Computed values

Task: estimate the PBE result for ordered Mg0.25Hg0.75Te (space group Pm, No. 6) (remark: doubtful: it includes the strain energy of another functional's geometry).
Answer: formation energy -0.32 eV/atom

Task: estimate the PBE result for NbTa3O8 (space group Cm) (remark: doubtful: it includes the strain energy of another functional's geometry).
Answer: formation energy -2.57 eV/atom